Calculated properties

Crystal & Symmetry & Theory & Remark & Result \\
\hline
ZnCuCaGe$_2$ & I$\bar{4}$m2, #119 & DFT-r2SCAN & metallic, and in good metals electrons carry most of the heat & electronic thermal conductivity κ$_e$ at 300 K estimated using the Wiedemann-Franz law 69 W m⁻¹ K⁻¹; bulk/shear modulus ratio 1.66; speed of longitudinal sound waves 4.92 km s⁻¹; shear-wave speed c$_s$ 2.85 km s⁻¹; average speed of sound 3.16 km s⁻¹; Debye temperature T$_D$ 359 K; amorphous limit of the lattice thermal conductivity 0.86 W m⁻¹ K⁻¹ \\
Pt$_3$Ca$_2$As & R$\bar{3}$m, #166 & DFT-r2SCAN & - & plasma frequency 5.35 eV; square root of the mean-square Fermi velocity 7.50 ×10⁵ m/s; product of resistivity and mean free path 14.0 ×10⁻¹⁶ Ω m²; minimum plasma frequency 4.25 eV; maximum Drude plasma frequency 7.05 eV; resistivity × MFP along the best axis 9.08 ×10⁻¹⁶ Ω m² \\
SrSn2F6 & C2/c & DFT-r2SCAN & - & hydrostatic pressure coefficient of the energy gap -129 meV/GPa; computed derivative of the band gap with respect to ln V 2.73 eV; computed direct band gap deformation potential ∂E$_g$,dir/∂ln V 3.66 eV; bulk modulus B 21.2 GPa \\
ThRb$_2$Br$_2$Cl$_4$ & I4/mmm, #139 & r2SCAN+rVV10 & - & VB1–VB2 splitting 0.00 eV \\